Q: What does DFT-r2SCAN give for Ba3SrSSe3 [No. 47]?
A: The mean Sr–neighbor distance (6 nearest neighbors) is 3.211 Å.

Task: estimate the DFT-HSE06 result for Ra2Ba3SrSe6 [Cm].
Answer: mean Sr–neighbor distance (6 nearest neighbors) 3.227 Å and mean Ba–neighbor distance (6 nearest neighbors) 3.312 Å